Simulation summary

WTi2Ge2Si4 (C2/m)
functional: DFT (PBEsol)
mean atomic volume: 14 Å3/atom

In2S2Te (Immm)
functional: DFT (PBEsol)
mean atomic volume: 27 Å3/atom

potassium osmium sulfide K3OsS4 (I4/mmm, tetragonal)
functional: MACE-MPA-0 (machine-learned potential)
remark: doubtful: it relaxed to a cell whose proportions differ from the given one's by over 8%
lowest optical-branch frequency at the BZ center (negative for an imaginary mode): -53.77 cm^-1

vanadium tantalum sulfide VTaS4 (P2/c, monoclinic)
functional: DFT (PBEsol)
density of states within about 0.4 eV of the Fermi energy: 0.615 states/eV per atom

strontium silver chloride SrAgCl6 (R-3m, rhombohedral)
functional: DFT (PBEsol)
density of states within about 0.2 eV of the Fermi energy: 0.258 states/eV per atom

cobalt palladium selenide Co2PdSe4 (P1, triclinic), P1 order
functional: MACE-MPA-0 (machine-learned potential)
mean atomic volume: 18 Å3/atom

AgCuF3 (Pm-3m)
functional: DFT-LDA
ΔEf: -1.5 eV per atom

lanthanum iron cobalt carbide LaFe2CoC (P4/mmm, tetragonal)
functional: r2SCAN meta-GGA
mass density: 7.622 g/cm^3
⟨dNN⟩: 2.229 Å
lattice parameter a: 4.110 Å
cell length c: 4.146 Å
⟨dNN⟩ (La site, 12-fold coordination): 2.915 Å